Calculated properties

Formula; Space group; Method; Result
AgIrF5; C2/c; DFT-r2SCAN; "band gap pressure coefficient -8.0 meV/GPa; theoretical change in band gap per unit volumetric strain 0.22 eV; theoretical rate of change of the minimum vertical gap with the natural logarithm of volume -0.35 eV; logarithmic derivative of the magnetic moment with respect to volume 0.22; bulk modulus 27.7 GPa"
ScNbO4 (scandium orthoniobate); C2/c; DFT-r2SCAN; "single-crystal elastic constant C44 24.9 GPa; single-crystal elastic constant C55 115 GPa; single-crystal elastic constant C66 42.7 GPa; single-crystal elastic constant C15 10.3 GPa; single-crystal elastic constant C25 -13.1 GPa; single-crystal elastic constant C35 -23.0 GPa"
Yb2O2Te; P-3m1; DFT-r2SCAN; "absolute value of the spin moment μS at the Yb site (SOC included) 0.50 μB; net spin moment with SOC 1.10 μB per formula unit"
La5Sn2Te2; Cmce; r2SCAN+rVV10; incompressibility 53 GPa